Computed values

formula, symmetry, case, theory, "MLIP adsorption energy of S (MLIP-relaxed structure, no DFT relaxation) [eV]"
Mg2Ni3P(01-12) surface, "R-3m, No. 166", slab: large, "learned potential, on a structure that it relaxed and DFT didn't", -2.86
Fe11Si5(110) surface, "Pm-3m, No. 221", slab: large, "learned potential, on a structure that it relaxed and DFT didn't", -2.57
CoPd2Te2(001) surface, "Ibam, No. 72", slab: large, "learned potential, on a structure that it relaxed and DFT didn't", -0.82
Hf6Fe16Si7(100) surface, "Fm-3m, No. 225", slab: large, "learned potential, on a structure that it relaxed and DFT didn't", -4.45